According to DD-r2SCAN, Au substituting for Hf in ordered Hf$_{0.5}$Zr$_{0.5}$O$_{2}$ (space group Pc, #7) (net spin 0 μB at charge -1 and 1 μB at charge -2) (remark: the host also self-traps holes; such barriers missed their lab check, and real ones can be far lower) has a classical capture barrier from the configuration-coordinate curves (hole capture at charge -2) of 1.00 eV and a Marcus capture barrier (hole capture at charge -2) of 0.68 eV. According to DD-r2SCAN, the complex formed by Ti substituting for Hf and the H interstitial in baddeleyite-type hafnium oxide (net spin 0 μB at charge +1 and 1 μB at charge 0, in a metastable form at charge +1) (remark: such barriers missed their lab check, and real ones can be far lower) has a classical capture barrier from the configuration-coordinate curves (electron capture at charge +1) of 0.82 eV and a Marcus capture barrier (electron capture at charge +1) of 0.84 eV. According to HSE06, Ga on As's site in zinc-blende GaAs (space group F-43m) (net spin 1 μB at charge -1 and 0 μB at charge -2) (remark: such barriers missed their lab check, and real ones can be far lower) has a classical capture barrier from the configuration-coordinate curves (electron capture at charge -1) of 0.10 eV, a Marcus capture barrier (electron capture at charge -1) of 0.16 eV and a Marcus capture barrier (hole capture at charge -2) of 0.30 eV. According to HISS, Zn on Al's site next to a vacancy of N in wurtzite AlN (space group P63mc) (net spin 0 μB at charge 0 and 1 μB at charge -1) (remark: from an extrapolated curve; such barriers missed their lab check, and real ones can be far lower) has a classical capture barrier from the configuration-coordinate curves (electron capture at charge 0) of 0.02 eV. According to HISS, the complex formed by Mg substituting for Zn and the F interstitial in InGaZnO$_{4}$ (IGZO) (space group P2/m, #10) (with its cations ordered, net spin 2 μB at charge +1 and 1 μB at charge 0, in a metastable form at charge 0) (remark: the same atoms are lower as another defect; the spin is unsure; from an extrapolated curve; such barriers missed their lab check, and real ones can be far lower) has a classical capture barrier from the configuration-coordinate curves (electron capture at charge +1) of 0.66 eV, a Marcus capture barrier (electron capture at charge +1) of 0.53 eV, a classical capture barrier from the configuration-coordinate curves (hole capture at charge 0) of 0.04 eV and a Marcus capture barrier (hole capture at charge 0) of 0.04 eV. According to HSE06, the H interstitial in zinc-blende ZnTe (net spin 0 μB at charge +1 and 1 μB at charge 0) (remark: one charge is never the lowest (negative U); such barriers missed their lab check, and real ones can be far lower) has a classical capture barrier from the configuration-coordinate curves (electron capture at charge +1) of 0.00 eV, a Marcus capture barrier (electron capture at charge +1) of 0.00 eV, a classical capture barrier from the configuration-coordinate curves (hole capture at charge 0) of 0.78 eV and a Marcus capture barrier (hole capture at charge 0) of 0.27 eV. At the r2SCAN level, the complex formed by Ge substituting for Si and Hf substituting for Si in beta-silicon nitride (net spin 1 μB at charge -1 and 0 μB at charge -2, in a metastable form at charge -2) (remark: one charge is never the lowest (negative U); such barriers missed their lab check, and real ones can be far lower) shows a classical capture barrier from the configuration-coordinate curves (electron capture at charge -1) of 0.11 eV, a Marcus capture barrier (electron capture at charge -1) of 0.12 eV and a Marcus capture barrier (hole capture at charge -2) of 1.85 eV. At the HSE06 level, the complex formed by Fe substituting for Ga and the H interstitial in beta-gallium oxide (on the Ga site with 6 O neighbours at a mean 2.00 Å, net spin 5 μB at charge +1 and 4 μB at charge 0, in a metastable form at charge +1) (remark: such barriers missed their lab check, and real ones can be far lower) shows a classical capture barrier from the configuration-coordinate curves (electron capture at charge +1) of 0.01 eV and a Marcus capture barrier (electron capture at charge +1) of 0.01 eV. According to HISS, Pb substituting for Zr in baddeleyite (zirconia) (net spin 1 μB at charge -1 and 0 μB at charge -2) (remark: one charge is never the lowest (negative U); such barriers missed their lab check, and real ones can be far lower) has a classical capture barrier from the configuration-coordinate curves (electron capture at charge -1) of 0.55 eV and a Marcus capture barrier (electron capture at charge -1) of 0.53 eV. At the DD-r2SCAN level, F on O's site next to interstitial H in alpha-Al2O3 (space group R-3c) (net spin 1 μB at charge -1 and 0 μB at charge -2, in a metastable form at charge -1) (remark: one charge is never the lowest (negative U); it has rearranged away from the named sites; such barriers missed their lab check, and real ones can be far lower) shows a classical capture barrier from the configuration-coordinate curves (electron capture at charge -1) of 0.03 eV and a Marcus capture barrier (electron capture at charge -1) of 0.02 eV. At the DD-r2SCAN level, a vacant P site in zinc-blende gallium phosphide (net spin 0 μB at charge +3 and 1 μB at charge +2) (remark: one charge is never the lowest (negative U); such barriers missed their lab check, and real ones can be far lower) shows a classical capture barrier from the configuration-coordinate curves (hole capture at charge +2) of 0.02 eV and a Marcus capture barrier (hole capture at charge +2) of 0.02 eV. According to HSE06, Cl on C's site next to interstitial H in 4H-SiC (space group P63mc) (on the hexagonal site of C, net spin 1 μB at charge +1 and 0 μB at charge 0, in a metastable form at charge +1) (remark: such barriers missed their lab check, and real ones can be far lower) has a classical capture barrier from the configuration-coordinate curves (electron capture at charge +1) of 0.13 eV and a Marcus capture barrier (electron capture at charge +1) of 0.03 eV. At the DD-r2SCAN level, the complex formed by As on a lattice site and the N interstitial in silicon-I (net spin 1 μB at charge +1 and 0 μB at charge 0) (remark: one charge is never the lowest (negative U); such barriers missed their lab check, and real ones can be far lower) shows a classical capture barrier from the configuration-coordinate curves (hole capture at charge 0) of 0.05 eV. According to HISS, Ru substituting for Ti in rutile titanium dioxide (net spin 3 μB at charge +1 and 2 μB at charge 0, in a metastable form at charge +1) (remark: depends on the cell's size; from an extrapolated curve; such barriers missed their lab check, and real ones can be far lower) has a classical capture barrier from the configuration-coordinate curves (electron capture at charge +1) of 0.55 eV. At the HSE06 level, Ag on Ga's site in CuAu-I ordered InGaAs2 (space group P-4m2) (net spin 1 μB at charge -1 and 0 μB at charge -2) (remark: such barriers missed their lab check, and real ones can be far lower) shows a classical capture barrier from the configuration-coordinate curves (electron capture at charge -1) of 0.01 eV, a Marcus capture barrier (electron capture at charge -1) of 0.01 eV and a Marcus capture barrier (hole capture at charge -2) of 0.43 eV. According to HSE06, Se substituting for O in bixbyite indium oxide (net spin 0 μB at charge +2 and 1 μB at charge +1) (remark: one charge is never the lowest (negative U); from an extrapolated curve; such barriers missed their lab check, and real ones can be far lower) has a classical capture barrier from the configuration-coordinate curves (electron capture at charge +2) of 0.19 eV and a Marcus capture barrier (electron capture at charge +2) of 0.17 eV. According to HSE06, the complex formed by N substituting for O and the H interstitial in wurtzite zinc oxide (space group P6$_{3}$mc, #186) (net spin 1 μB at charge +1 and 0 μB at charge 0, in a metastable form at charge +1) (remark: such barriers missed their lab check, and real ones can be far lower) has a classical capture barrier from the configuration-coordinate curves (electron capture at charge +1) of 0.64 eV. According to HISS, Os substituting for Ti in tetragonal strontium titanate (net spin 1 μB at charge +3 and 2 μB at charge +2) (remark: depends on the cell's size; may include a distortion of the host itself; from an extrapolated curve; such barriers missed their lab check, and real ones can be far lower) has a classical capture barrier from the configuration-coordinate curves (electron capture at charge +3) of 1.02 eV and a classical capture barrier from the configuration-coordinate curves (hole capture at charge +2) of 0.02 eV. According to DD-r2SCAN, Mo substituting for Sn in tetragonal rutile tin dioxide (net spin 0 μB at charge +2 and 1 μB at charge +1) (remark: such barriers missed their lab check, and real ones can be far lower) has a classical capture barrier from the configuration-coordinate curves (electron capture at charge +2) of 0.56 eV, a Marcus capture barrier (electron capture at charge +2) of 0.58 eV, a classical capture barrier from the configuration-coordinate curves (hole capture at charge +1) of 0.13 eV and a Marcus capture barrier (hole capture at charge +1) of 0.11 eV. According to HISS, Re substituting for Mg in rock-salt magnesium oxide (net spin 3 μB at charge +2 and 2 μB at charge +1) (remark: the carrier changes its orbital on the way; from an extrapolated curve; such barriers missed their lab check, and real ones can be far lower) has a classical capture barrier from the configuration-coordinate curves (electron capture at charge +2) of 1.08 eV. At the DD-r2SCAN level, the complex formed by Ca substituting for Ga and a vacant Ga site in wurtzite gallium nitride (space group P6$_{3}$mc, #186) (net spin 2 μB at charge -2 and 1 μB at charge -3) (remark: one charge is never the lowest (negative U); the pair isn't bound at some charges; from an extrapolated curve; such barriers missed their lab check, and real ones can be far lower) shows a classical capture barrier from the configuration-coordinate curves (hole capture at charge -3) of 2.07 eV. According to r2SCAN, C on O's site in hexagonal La2O3 (space group P-3m1) (net spin 2 μB at charge 0 and 1 μB at charge -1) (remark: the host also self-traps holes; from an extrapolated curve; such barriers missed their lab check, and real ones can be far lower) has a classical capture barrier from the configuration-coordinate curves (hole capture at charge -1) of 0.97 eV. At the HSE06 level, interstitial H in cubic BAs (space group F-43m) (net spin 1 μB at charge 0 and 0 μB at charge -1, in a metastable form at charge 0) (remark: from an extrapolated curve; such barriers missed their lab check, and real ones can be far lower) shows a classical capture barrier from the configuration-coordinate curves (electron capture at charge 0) of 0.88 eV. At the DD-r2SCAN level, C on Si's site next to a vacancy of O in α-quartz SiO2 (space group P3221) (net spin 1 μB at charge +1 and 0 μB at charge 0, in a metastable form at charge 0) (remark: one charge is never the lowest (negative U); one vibration describes it poorly; such barriers missed their lab check, and real ones can be far lower) shows a classical capture barrier from the configuration-coordinate curves (hole capture at charge 0) of 0.38 eV and a Marcus capture barrier (hole capture at charge 0) of 0.21 eV.